When GeSi3Ta2 [F222, orthorhombic] is calculated with DFT (PBE), the formation enthalpy is 0.21 eV/atom.

We ran DFT (PBE) on BiO2TeY [I4mm, tetragonal] and found that its m_e* is 0.18 m0.